amorphous InGaZnO_x (In/Ga/Zn molar ratio 1/1/4), O vacancy (charge +1); LAK on r²SCAN geometries (remark: not checked against measurements; a learned potential made the glass; such forms are almost never the stable ones; some sites may ionize in a larger cell); SD of the complete ESR hyperfine pattern from In, Ga and H (22-site average) 71.1 mT; σ of the entire EPR pattern (In, Ga and H hfs), min of 22 sites 2.6 mT; greatest overall electron spin resonance rms line width due to In, Ga and H hyperfine structure among 22 sites 412.3 mT; 1σ dispersion across 22 sites of the root-mean-square width of the complete electron paramagnetic resonance spectrum from In, Ga and H hyperfine couplings 94.3 mT
amorphous SiO2 with 2.1 OSiMe3 and 2.1 OH per nm², O atom (in C11H20O2; bonded to C, and to Si of the surface; accepting an H bond from O) of reacted 2,2,6,6-tetramethyl-3,5-heptanedione (enol) (turned into C12H23O2 (with CH3 from the slab, on Si)), coverage 0.69 per nm²; r²SCAN+rVV10 (remark: one small patch, and a learned potential made the glass; the surface is metastable, as it has a lower form; other products may be lower); O–C bond length 1.45 Å; r(O_ads–Si_surf) 1.65 Å; acceptor···H separation in the H bond accepted from O–H 1.80 Å; height above the topmost non-hydrogen atom of the adsorbate-free surface -0.1 Å
splitting of surface-bound SiH<sub>2</sub>I<sub>2</sub> into adsorbed SiHI<sub>2</sub> and one hydrogen adatom on the silicon-terminated (10-12) face of NbSi<sub>2</sub> precovered with 5.2 iodine atoms per square nanometer, supercell area of 1.53 nm²; harmonic transition-state theory on r²SCAN+rVV10//rev-vdW-DF2 (remark: the same calculation in rev-vdW-DF2 missed its lab check on clean surfaces' barriers; the surface itself rearranges; any barrier to entering the layer is left out); log10 of the reactive uptake coefficient at 300 °C, excluding site blocking by the layer -5.1
elementary step Rh(acac)3* → Rh(acac)2* + acac* on Rh(211) with 5.6 NH nm⁻² preadsorbed, 1.78 nm² cell, acac: acetylacetonate; RPBE//rev-vdW-DF2 (remark: DFT didn't follow the whole path; the reactant is unbound in this method, so this means little); activation energy from the adsorbed reactant 2.68 eV
amorphous InGaZnO_x (In/Ga/Zn molar ratio 2/3/1), 12 Zn atoms, non-defective cell, melt-quench realization 6; r2SCAN (remark: such values missed their lab check; a learned potential made the glass); all-site mean magnitude of C_Q (eQV_zz/h) for ⁶⁷Zn 23.3 MHz; ⁶⁷Zn QCC C_Q (mean magnitude over the 9 atoms with oxygen coordination number 4) 21.4 MHz
amorphous oxide of Ga and Zn in the atomic ratio 1:1, O atom (bonded to 1 Ga and 3 Zn; 3.13 Å from the defect) at an O vacancy holding one H (charge -1; as H on metal; the missing O was bonded to 2 Ga and 1 Zn; nearest metals Ga at 1.2 Å, Ga at 1.8 Å, Zn at 2.1 Å, Ga at 3.4 Å and Ga at 3.7 Å); r2SCAN (remark: not checked against measurements; a learned potential made the glass; metals trap two of the electrons; without the cell's charged background, about 0.2 eV higher per unit of positive charge; with the core hole its sign may differ); initial-state O 1s core-level binding energy shift relative to the O average in the defect-free film 0.20 eV; O 1s binding energy shift without final-state effects, relative to the same atom in the absence of the defect -0.34 eV
one Br atom on free-standing monolayer h-BN, four-atom hole around one N (that N and its three neighbours removed); rev-vdW-DF2 on r²SCAN+rVV10 geometries (remark: barely checked against measurements; bonds of the sheet break open); E(adsorbed) − E(sheet) − ½E(Br<sub>2</sub>), deepest site -0.99 eV; ΔE<sub>trap</sub> at the deepest site (relative to a pristine-sheet adatom, negative if trapped) -1.64 eV
transfer of SiI<sub>2</sub> from adsorbed cyclo[C(CH<sub>2</sub>CH<sub>3</sub>)(SiI<sub>2</sub>)CHCHCHCH] to the (Co,Si)-terminated (110) face of CoSi<sub>2</sub> to leave an adsorbed EtCp ligand; RPBE//rev-vdW-DF2 (remark: not checked against measurements; an adsorbate has partly split); surface reaction energy ΔE, each adsorbate in its own cell -0.34 eV
amorphous oxide of In and Ga in the atomic ratio 3:1, O atom (bonded to 4 In; 2.45 Å from the defect) at interstitial H (charge -1; as H on metal; nearest metals In at 1.8 Å, In at 2.1 Å, In at 2.3 Å, In at 2.8 Å and In at 3.5 Å); r2SCAN (remark: such values missed their lab check; a learned potential made the glass; usually not the lowest form at this charge; the sign means little, as η is near 1); C_Q(¹⁷O) 1.51 MHz; quadrupolar asymmetry parameter η<sub>Q</sub> 0.95
decomposition of AlI<sub>3</sub>* to AlI<sub>2</sub>* + I* over Al/Rh-terminated RhAl(110) in the presence of preadsorbed atomic fluorine (11.9 atoms/nm²), supercell area of 1.01 nm²; harmonic transition-state theory on optB88-vdW//rev-vdW-DF2 (remark: the same calculation in rev-vdW-DF2 missed its lab check on clean surfaces' barriers; the surface itself rearranges; the layer rearranges into a lower form than its reference; an adsorbed state may be short-lived; it may split as it lands; the layer has a lower arrangement that the search missed; the saddle has no imaginary mode on a rigid slab; counts from the reactant's rearranged layer; may include a further rebuilding of the surface; may be too fast, as any rise to the separated fragments isn't counted); lg(k<sub>fwd</sub>/s⁻¹) at 200 °C 11.6; lg(k<sub>fwd</sub>/s⁻¹) at 300 °C 11.7; lg(k<sub>fwd</sub>/s⁻¹) at 400 °C 11.8
ferroelectric orthorhombic HfO<sub>2</sub>, W on the Hf site, charge 0, spin 1, about C1 symmetry, nucleus: O with 1 W at 2.10 Å and 3 Hf at 2.15 to 2.25 Å, 2.1 Å from the atom with the most spin; r²SCAN on HSE06 geometries (remark: the electron may be partly the host's own; in a test radical the isotropic part was over 25% off the all-electron value); a<sub>iso</sub>(¹⁷O) -2.61 MHz; anisotropic part b of the ¹⁷O hyperfine interaction (A∥ = a<sub>iso</sub> + 2b) 1.76 MHz
OH-terminated amorphous InGaZnO<sub>4</sub> (6.9 OH nm⁻²), B atom (in BClHO; bonded to O and Cl, and to O of the surface) of the adsorbed product of the step O-BCl2* + H2O → O-BCl(OH)* + HCl (earlier: BCl3 binds at O-H and loses Cl as HCl), adsorbed at an areal density of 0.86/nm²; HSE06 ΔSCF on r²SCAN+rVV10 geometries (remark: its lab check passed, but had no case like this; one small patch, and a learned potential made the glass; the surface is metastable, as it has a lower form; the product may have lower forms); B 1s binding energy (referenced to the vacuum level of the adsorbate-free surface, calibrated to one measured line) 196.78 eV